Calculated properties

rev-vdW-DF2 with spin-orbit coupling predicts that 1L H-WTe2 on polar 1L Ga2S3 (α-In2Se3 type) (1×1 on 1×1 cells, the polar layer strained to fit, the polar layer's dipole away from H-WTe2, which lies on its sixfold side) (remark: not checked against measurements; rough, as the gap is nearly or fully closed) has a valence band offset (H-WTe2's edge minus the polar layer's) of 1.729 eV, a valence band edge of H-WTe2 relative to the vacuum below the polar layer of -3.650 eV, a conduction band offset (H-WTe2's edge minus the polar layer's) of 0.842 eV and a conduction band edge of H-WTe2 relative to the vacuum below the polar layer of -2.806 eV.